DFT results

Calculations on Zn substituting for Al at the Σ5 (310)[001] symmetric tilt grain boundary in θ-CuAl2 (areal solute density 2.2 atoms/nm²) with r2SCAN meta-GGA (remark: may include another fault beside the boundary) yield a shortest Zn-Cu distance of 2.41 Å, a shortest Zn-Al distance of 2.57 Å, a Bader charge of the Zn solute of -0.46 e and an expansion normal to the boundary, relative to the clean one of -0.04 Å.